Calculated properties

crystal  system  theory  remark  log10(θ) at adsorption-desorption equilibrium for the intact molecule, 250 °C, reactions ignored
H–Si(110) (every top-layer Si singly H-terminated)  BCl3 adsorbed, cell footprint 1.25 nm², gas pressure set to 10 Pa  transition-state theory on HSE06-D3(BJ)//r2SCAN+rVV10  not checked against measurements  -8.6